DFT-r2SCAN predicts that Zr₄InC₃ (space group R3̄m) has an enthalpy of formation of -0.93 eV per atom.
evGW0 from r2SCAN gives KPb₂Ta₃O₁₀ (space group P4/mmm) a minimum direct band gap (evGW0) of 4.71 eV.
DFT-r2SCAN predicts that lutetium orthoaluminate perovskite has an electronic dielectric constant of 3.82.
Boltzmann equation in PET-MAD, on a structure that the potential relaxed and DFT didn't predicts that AlHfF₇ (space group Cmme) (temperature: 300) has a coherence (tunnelling) conductivity normalised to total κL at 300 K (BTE, MLIP force constants) of 9 %, a fractional four-phonon scattering rate Γ4/Γ_tot of heat-carrying phonons at 300 K from the Boltzmann transport equation (BTE) using an ML interatomic potential of 9 % and a Λ50 at 300 K (phonon BTE, MLIP) of 16.6 nm.
DFT-r2SCAN predicts that K₂Pb₂Nb₄O₁₃ (space group Amm2) has an enthalpy of formation of -2.54 eV per atom.
r2SCAN+rVV10 gives Li₄TiS₃Br₂ (space group Imm2) an enthalpy of formation of -1.60 eV per atom.
DFT-r2SCAN predicts that Zn₇Al (space group Fm3̄m) has a cell volume per atom of 14.6 Å³ per atom.
isotropic Eliashberg theory in r2SCAN gives Ti₂TcB₂ (space group P4/mbm) a Tc obtained from the isotropic Eliashberg equations with the r²SCAN functional of 0.0 K.
r2SCAN, from the Fermi surface predicts that TlWO₃ (space group Pm3̄m) has a mean plasma frequency of 5.16 eV.
DFT-HSE06 predicts that SrBr₂O₄ (space group Fddd) has a computed energy band gap of 3.27 eV.
r2SCAN+rVV10 predicts that LaCu₅PO (space group P4/nmm) has a total magnetic moment per atom of 0.00 μB/atom.
DFT-HSE06 gives KC4N3 (space group Pmmn) a computed energy band gap of 5.07 eV.
DFT-r2SCAN predicts that Pb₂InSbO₆ (space group R3) has a computed energy band gap of 2.22 eV.
r2SCAN+rVV10 predicts that KSnAs (space group P63mc) has a ρ of 4.11 g/cm^3, a formation energy ΔEcp relative to the most competing phases of 24 meV per atom and an E_coh of 2.96 eV per atom.
r2SCAN+rVV10 gives ZnCl₂ (zinc(II) chloride) (space group P3₁21) an enthalpy of formation of -1.40 eV per atom. When ZnCl2 (tetragonal) is measured, the formation enthalpy is -1.434 eV/atom (298 K).
DFT-r2SCAN predicts that Li₂In₃ (space group P3̄m1) has a cell volume per atom of 21.2 Å³ per atom.
r2SCAN+rVV10 gives TlSbF6 (space group R-3) a pressure derivative of the average refractive index (dn/dP) of 22.00 10⁻³ per GPa, a maximum stress-optic constant C of 13.69 per TPa, a maximum acousto-optic figure of merit M2 for longitudinal waves of 21.1 10⁻¹⁵ s³/kg and a max. Brillouin FOM (n⁷p²/ρv) of 192.3 10⁻⁹ m² s/kg.
r2SCAN, quasi-harmonic to first order predicts that TmZn₃ (space group Pnma) has a r²SCAN orientation-averaged coefficient of linear thermal expansion at 300 K of 15.7 ×10⁻⁶ K⁻¹, an average linear thermal expansion coefficient from 300 to 1000 K calculated with r2SCAN of 16.2 ×10⁻⁶ K⁻¹, a r2SCAN-calculated mean Grüneisen constant at 300 K of 1.72 and a constant-volume thermal pressure coefficient at 300 K from the r2SCAN functional of 3.98 MPa/K.
DFT-r2SCAN gives CsWAsO₆ (space group P312) a cell volume per atom of 16.7 Å³ per atom.
optB86b-vdW gives K₂SnI₂F₂ (space group I4/mmm) a cell volume per atom of 29.2 Å³ per atom.
a learned potential, Reuss's bound at 300 K, on a structure that the potential relaxed and DFT didn't predicts that Hf2Zr3Ir3H (space group P63/mcm) has a Reuss bulk modulus at 300 K from a machine-learning interatomic potential of 171.3 GPa.
DFT-HSE06 gives Bi2CdO4 (space group C2/m) a computed energy band gap of 3.16 eV.
r2SCAN+rVV10 gives NbPd₂ (space group Immm) a mean absorption cross section per unit volume of a small sphere in water at wavelengths from 700 to 1350 nm of 4.5 μm² per μm³ and a mean absorption cross section per unit volume of a small sphere in water at wavelengths from 400 to 700 nm of 11.0 μm² per μm³.
DFT-PBEsol gives Li4(BH4)Cl3 (space group P31c) a cell volume per atom of 13.8 Å³ per atom.
r2SCAN+rVV10 predicts that Lu₂Mg₂Ir (space group I4/mmm) (remark: the magnetic order is undecided) has a total magnetic moment per atom of 0.06 μB/atom.
the Bethe-Salpeter equation (on r2SCAN's bands) predicts that Na₂LuInO₄ (space group C2/m) has an energy separation from S1 to the first bright excitonic state of 0.000 meV.
r2SCAN+D4 gives Br₂Cl (space group C2) a total magnetic moment per atom of 0.00 μB/atom.
DFT-HSE06 gives Na₇(HPO₄)₂(PO₄) (space group Pmn2₁) a computed energy band gap of 5.37 eV.
r2SCAN+rVV10 predicts that KAgTeO₃ (space group R3c) has a ρ of 5.13 g/cm^3, a formation energy ΔEcp relative to the most competing phases of 118 meV per atom and an E_coh of 3.64 eV per atom.
DFT-r2SCAN gives Li₂RuIn (space group F4̄3m) a highest Γ-point phonon frequency without LO–TO splitting of 386 cm⁻¹, a lowest optic-mode frequency ω_opt,min of 171 cm⁻¹ and an RMS phonon frequency of 258 cm⁻¹.
r2SCAN+rVV10 with independent particles and HSE06's gap, where absorption reaches 1 per μm gives RbBr₂Cl (space group Pmc2₁) (remark: by direct transitions alone, 0.22 eV above the indirect gap) an optical absorption edge taken at α = 1 μm⁻¹ of 3.36 eV.
DFT-r2SCAN predicts that AgPaO3 (space group R-3c) has an εs of 20.5.